Computed values

| crystal | system | theory | remark | energy relative to the bulk hexagonal (P-3m1) phase and free H2O at 0 K [meV per cation] |
|---|---|---|---|---|
| substrate-free (11-20) slab of 8 cation planes cut from hexagonal La2O3 (space group P-3m1) | indexed on a 3.9 × 3.9 × 6.1 Å cell, with 2 H2O taken up on each face per 41 Å² cell | PBEsol on r2SCAN+rVV10 geometries | not checked against measurements | -14.0 |